First-principles data

PBEsol ΔSCF on r2SCAN geometries predicts that the (Al_Si + H_i) complex in alpha-quartz silica (charge 0, atom: O with 1 H at 0.98 Å, 1 Si at 1.69 Å and 1 Al at 1.89 Å, 1.0 Å from the defect) (remark: such values missed their lab check) has a binding-energy shift of the O 1s photoemission peak from its position in the defect-free material of 1.94 eV.
r2SCAN ΔSCF predicts that an O atom (neighbours Ga at 1.88 Å (which has 4 O), Ga at 1.97 Å (5 O), In at 2.24 Å (5 O), In at 2.55 Å (6 O)) in amorphous InGaZnO4 generated with a cooling rate of 270 K/ps (defect-free, quenched sample 3) (remark: not checked against measurements; a learned potential made the glass) has an O 1s core-level shift (CLS) from the mean O binding energy in the pristine film of 0.20 eV.
HSE06 ΔSCF on r2SCAN+rVV10 geometries predicts that an O atom (in OH; bonded to H, and to Si of the surface) of reacted SiMe3(OH) (split into C3H9Si (on Si) and OH (on Si)) on clean (100) surface of silicon with p(2×2) ordering of buckled dimers (coverage 0.85 per nm²) (remark: not checked against measurements; other products may be lower) has a core-level O 1s binding-energy shift (relative to O bonded to H and Si in gaseous SiMe3(OH)) of -1.13 eV.
HSE06 ΔSCF on r2SCAN geometries predicts that the O atom (of those within 4 Å) whose 1s level changes most at an O vacancy holding one H (charge -1; with two electrons trapped on metals) in amorphous phase of In-Ga-Zn-O with 5:1:3 cation stoichiometry (remark: not checked against measurements; a learned potential made the glass; without the cell's charged background, about 0.2 eV higher per unit of positive charge; most sites may ionize in a larger cell; most sites are probably less stable than at charge +1) has a ΔEB(O 1s) relative to the O average in the defect-free film (mean of 6 sites) of -0.83 eV, an Eb(O 1s, lowest of 6 sites) − Eb(O 1s, defect-free film mean) of -1.54 eV and an O 1s core-level binding energy shift relative to the O average in the defect-free film (maximum over 6 sites) of -0.16 eV.
r2SCAN ΔSCF on HSE06+D3(BJ) geometries gives an O atom (bonded to 3 Hf at 1.98 to 2.23 Å; 1.4 Å from the defect's centre; 4.5 Å into the amorphous HfO2 from the interface) at interstitial H (charge +1; 3.7 Å into the amorphous HfO2 from the interface) in a stack of a-HfO2 on monolayer MoS2 (remark: atoms' shifts narrowly missed their lab check; one small model of the interface) a XPS binding-energy shift of O 1s from the same atom's defect-free value of 0.57 eV.
LAK ΔSCF on r2SCAN geometries gives an O atom (of a hydroxyl; neighbours Zn at 2.05 Å (which has 5 O), Zn at 2.11 Å (5 O), In at 2.23 Å (5 O); H at 0.976 Å; 0.98 Å from the defect) at interstitial H (charge -1; as a hydroxyl; nearest metals Zn at 2.5 Å, Zn at 2.6 Å, Ga at 2.7 Å, In at 2.8 Å and Ga at 3.0 Å) in amorphous In-Ga-Zn oxide (In:Ga:Zn = 2:1:1) (remark: a learned potential made the glass; the structure isn't a minimum in HSE06; metals trap two of the electrons, and in HSE06 such forms are almost never as stable as charge +1; includes a lasting rearrangement of the glass; without the cell's charged background, about 0.2 eV higher per unit of positive charge) an O 1s core-level shift (CLS) from the mean O binding energy in the pristine film of 1.08 eV.
HSE06 ΔSCF on r2SCAN geometries gives the (S_O + S_O) complex in wurtzite zinc oxide in P63mc (charge +2, atom: O with 4 Zn at 1.86 to 2.03 Å, 3.3 Å from the defect) (remark: such values missed their lab check) a binding-energy shift of the O 1s photoemission peak from its position in the defect-free material of 0.98 eV.